DFT results

Calculations on Pt3AgCu4 (P2/m) with DFT-PBEsol yield an electronic DOS in a window of about ±0.2 eV centered on the Fermi energy of 0.408 states/eV per atom. Calculations on PtPdNiGa (Pmmm, orthorhombic) with MACE-MPA-0 (machine-learned potential) yield a ΔH_f of -0.43 eV per atom. Calculations on VWGe4 (C2/m, monoclinic) ((100) plane strained biaxially by -2.4%) with DFT-r2SCAN yield a unit cell dimension a of 8.881 Å, a lattice parameter b of 3.216 Å, a c of 6.417 Å, a volumetric mass density of 10.21 g/cm^3, an average nearest-neighbor distance of 2.618 Å and a distance from vanadium to the closest atom in its first coordination shell of 2.607 Å. With DFT-r2SCAN, we obtain for Ga7NP6 (I-4m2, tetragonal) a ΔH_f of -0.44 eV per atom. Calculations on Hf2PtNiSi2 (R3m) with PET-OMat-S (machine-learned potential) yield a K_0 of 157 GPa. With DFT-PBEsol, we obtain for WMo2Pt2 (I4mm, tetragonal) a ΔH_f of -0.12 eV per atom. Calculations on SrTi3O7 (P21/m, monoclinic) (+2% strain along the [100] axis, no transverse cell relaxation) with DFT-r2SCAN yield a theoretical minimum direct band gap of 3.206 eV. With DFT (LDA), we obtain for SrAl2HfO6 (R32, rhombohedral) a cell volume per atom of 9.9 A^3/atom.